Crystal & Method & Remark & Result \\
\hline
crystalline RuV/a-ZrO2 gate stack, with 4.5 O/nm² at the interface & r²SCAN & a learned potential made the glass & work function of the parted electrode 5.218 eV; unrelaxed work of separation 3.219 J/m² \\
In/a-HfO2 gate stack & r²SCAN & a learned potential made the glass & work function of the parted electrode 3.902 eV; unrelaxed work of separation 0.403 J/m² \\
crystalline HfN on amorphous Al2O3 & r²SCAN & a learned potential made the glass & work function of the parted electrode 4.738 eV; unrelaxed work of separation 1.106 J/m² \\
crystalline W3Mo/a-HfO2 gate stack & r²SCAN & a learned potential made the glass & work function of the parted electrode 4.691 eV; unrelaxed work of separation 2.479 J/m² \\
crystalline ScWN2/a-HfO2 gate stack & r²SCAN & a learned potential made the glass & work function of the parted electrode 2.777 eV; unrelaxed work of separation 2.606 J/m² \\
crystalline Mo3Ta/a-ZrO2 gate stack & r²SCAN & a learned potential made the glass & work function of the parted electrode 3.806 eV; unrelaxed work of separation 3.232 J/m² \\
crystalline TaTc/a-ZrO2 gate stack, with 2 O/nm² at the interface & r²SCAN & a learned potential made the glass & work function of the parted electrode 4.865 eV; unrelaxed work of separation 3.263 J/m² \\
largely disordered Nb3Ba/a-ZrO2 gate stack & r²SCAN & a learned potential made the glass & work function of the parted electrode 2.570 eV; unrelaxed work of separation 3.509 J/m² \\
largely disordered AlZr on amorphous HfO2 with 7 O/nm² between them & r²SCAN & a learned potential made the glass & work function of the parted electrode 3.718 eV \\
largely disordered TlW on amorphous HfSiO4 with 2 O/nm² between them & r²SCAN & a learned potential made the glass & work function of the parted electrode 3.677 eV; unrelaxed work of separation 1.241 J/m² \\
crystalline Ag3Ta on amorphous Al2O3 with 4.5 O/nm² between them & r²SCAN & a learned potential made the glass & work function of the parted electrode 5.403 eV; unrelaxed work of separation 2.584 J/m² \\
crystalline MoVC2/a-HfO2 gate stack, with 4.5 O/nm² at the interface & r²SCAN & a learned potential made the glass & work function of the parted electrode 5.455 eV \\
crystalline Zr on amorphous ZrO2 with 7 O/nm² between them & r²SCAN & a learned potential made the glass & work function of the parted electrode 3.612 eV; unrelaxed work of separation 3.229 J/m² \\
crystalline Ta3HfN4/a-Al2O3 gate stack, with 2 O/nm² at the interface & r²SCAN & a learned potential made the glass & work function of the parted electrode 5.541 eV; unrelaxed work of separation 1.591 J/m² \\
crystalline Nb3Rh/a-ZrO2 gate stack, with 2 O/nm² at the interface & r²SCAN & a learned potential made the glass & work function of the parted electrode 4.730 eV; unrelaxed work of separation 3.785 J/m² \\
IrSr on amorphous Al2O3 & r²SCAN & a learned potential made the glass & work function of the parted electrode 2.484 eV; unrelaxed work of separation 1.644 J/m² \\
AgMo/a-HfO2 gate stack & r²SCAN & a learned potential made the glass & work function of the parted electrode 4.046 eV; unrelaxed work of separation 0.926 J/m² \\
Rh3Mn/a-Al2O3 gate stack & r²SCAN & a learned potential made the glass & work function of the parted electrode 4.617 eV; unrelaxed work of separation 1.537 J/m² \\
crystalline NbScC2/a-Al2O3 gate stack, with 7 O/nm² at the interface & r²SCAN & a learned potential made the glass & work function of the parted electrode 4.798 eV \\
W3Re on amorphous HfSiO4 & r²SCAN & a learned potential made the glass & work function of the parted electrode 4.238 eV; unrelaxed work of separation 1.962 J/m² \\
crystalline ZrAlC2/a-HfO2 gate stack & r²SCAN & a learned potential made the glass & work function of the parted electrode 3.953 eV; unrelaxed work of separation 3.289 J/m² \\
crystalline WYN2/a-Al2O3 gate stack, with 7 O/nm² at the interface & r²SCAN & a learned potential made the glass & work function of the parted electrode 3.672 eV \\
crystalline ScTaC2/a-ZrO2 gate stack, with 7 O/nm² at the interface & r²SCAN & a learned potential made the glass & work function of the parted electrode 5.221 eV \\
crystalline NbZr on amorphous Al2O3 with 7 O/nm² between them & r²SCAN & a learned potential made the glass & work function of the parted electrode 3.385 eV; unrelaxed work of separation 1.907 J/m² \\
largely disordered LuPt/a-Al2O3 gate stack, with 2 O/nm² at the interface & r²SCAN & a learned potential made the glass & work function of the parted electrode 3.471 eV; unrelaxed work of separation 3.470 J/m² \\
crystalline NbZr on amorphous ZrO2 with 7 O/nm² between them & r²SCAN & a learned potential made the glass & work function of the parted electrode 4.182 eV; unrelaxed work of separation 3.771 J/m² \\
Nb3Ti/a-Al2O3 gate stack & r²SCAN & a learned potential made the glass & work function of the parted electrode 3.732 eV; unrelaxed work of separation 3.377 J/m² \\
crystalline W3Tc/a-HfO2 gate stack, with 2 O/nm² at the interface & r²SCAN & a learned potential made the glass & work function of the parted electrode 4.784 eV; unrelaxed work of separation 3.564 J/m² \\
Mn3Ni/a-ZrO2 gate stack & r²SCAN & a learned potential made the glass & work function of the parted electrode 4.376 eV; unrelaxed work of separation 2.586 J/m² \\
InPt on amorphous Al2O3 & r²SCAN & a learned potential made the glass & work function of the parted electrode 4.144 eV; unrelaxed work of separation 0.902 J/m² \\
crystalline TiC/a-Al2O3 gate stack & r²SCAN & a learned potential made the glass & work function of the parted electrode 4.470 eV; unrelaxed work of separation 1.114 J/m² \\
Al3Pd/a-Al2O3 gate stack & r²SCAN & a learned potential made the glass & work function of the parted electrode 4.164 eV; unrelaxed work of separation 1.508 J/m² \\